{"compound": "Na2Li2CaBi2", "space_group": "R-3m", "method": "HSE06+D3", "heat of formation [eV/atom]": -0.73}
{"compound": "Ca3As2O6", "space_group": "P21/c", "system": "temperature: 300, mass of: As, mass: 209.0", "method": "Boltzmann equation in PET-MAD, on a structure that the potential relaxed and DFT didn't, with As's mass set to 209", "average lattice thermal conductivity at 300 K from the Boltzmann transport equation (machine-learned potential, mass of one element changed) [W m-1 K-1]": 1.13, "lattice thermal conductivity along the most conductive direction at 300 K from the Boltzmann transport equation (machine-learned potential, atomic mass of one element changed) [W m-1 K-1]": 1.28, "smallest principal value of the MLIP-based BTE lattice thermal conductivity tensor at 300 K with the mass of one element artificially altered [W m-1 K-1]": 1.04, "lattice thermal conductivity anisotropy ratio κ_max/κ_min at 300 K (BTE, machine-learned potential, one element's mass changed)": 1.23, "mean lattice thermal conductivity κl at 300 K from Boltzmann transport using an ML potential, with all elements monoisotopic and one assigned a different mass [W m-1 K-1]": 1.14, "average fractional linewidth Γ/ω at T = 300 K from the ML-potential phonon BTE with a fictitious mass for one atomic species [%]": 4.17}
{"compound": "RbCoMn2O6", "space_group": "P-31m", "system": "temperature: 300", "method": "r2SCAN+U", "four-phonon contribution to the total scattering rate of heat-carrying phonons at 300 K (BTE, r2SCAN+U) [%]": 7.7, "thermal-conductivity-weighted median phonon mean free path Λ50 at 300 K (Boltzmann transport, r2SCAN with Hubbard U) [nm]": 36.4}
{"compound": "NH4In4I5", "space_group": "P-4", "method": "a fit to the RPA's screening (on r2SCAN's bands)", "range-separation parameter [Å⁻¹]": 1.12}
{"compound": "Na4GaVO4", "space_group": "R-3m", "system": "wavelength: 633, thickness: 10", "method": "r2SCAN+U, from the optical spectrum", "plasma frequency ωp of the free electrons [eV]": 3.36}
{"compound": "CrVO4-type InPO4", "method": "an optimally tuned hybrid (PBE-based, with a spin-orbit correction)", "excess of the minimum direct energy gap over Eg as predicted by the optimally tuned hybrid [eV]": 0.31}
{"compound": "NbS", "space_group": "P-6m2", "method": "DFT-r2SCAN", "heat of formation [eV/atom]": -1.07}
{"compound": "Ba4Sr4PbFe4Sn2O16Cl6", "space_group": "P-4m2", "method": "r2SCAN+U", "rigidity modulus [GPa]": 20, "E [GPa]": 54}
{"compound": "Al4SiTe4", "space_group": "I-4", "method": "HSEsol", "mean atomic volume [Å³/atom]": 28.6}
{"compound": "Hf3Ti2TaN6", "space_group": "R3m", "method": "DFT-r2SCAN", "heat of formation [eV/atom]": -1.78}
{"compound": "half-Heusler YPdBi", "method": "Boltzmann equation in r2SCAN", "r2SCAN BTE coherent share of κ_lat at 300 K [%]": 0.51, "κL,max/κL,min at 300 K (r2SCAN, BTE)": 1.00, "300 K lattice thermal conductivity (LTC) in the lowest-κ direction from r2SCAN Boltzmann transport calculations [W m-1 K-1]": 6.05, "mean fractional phonon linewidth ⟨Γ/ω⟩ at T = 300 K from r²SCAN [%]": 0.8, "average κL (r2SCAN, 300 K) [W m-1 K-1]": 6.05}
{"compound": "CaMgSi", "space_group": "Pnma", "system": "(100) surface", "method": "DFT-r2SCAN", "surface energy σ [J/m^2]": 0.91}